DFT results

- 2H-MoS2 (P63/mmc), Pb on Mo's site: r²SCAN+rVV10 dNN(Pb–S) at q = -1 2.57 Å, off-center displacement of Pb (charge state -1) 0.06 Å, dNN(Pb–S) at q = -2 2.57 Å, off-center displacement of Pb (charge state -2) 0.09 Å